Calculated properties

Y2PtTe [R3m], (11-20) surface, 12.4 Å film | DFT-PBEsol | DOS within ~0.2 eV of E_F: 0.402 states/eV per atom
GeScZr [P4/nmm] | DFT-HSE06 | theoretical band gap: 0.00 eV
AgRh5Se8 [F-43m], Te substituting for Se (next to 4 Rh), 12.5% Te | DFT-r2SCAN | DOS within ~0.4 eV of E_F: 0.498 states/eV per atom
Al11NbTi4 [P4mm], neutral Ti vacancy (V_Ti) (site 4 of 4), periodic cell with 64 atoms | DFT-PBEsol | DOS within ~0.4 eV of E_F: 0.423 states/eV per atom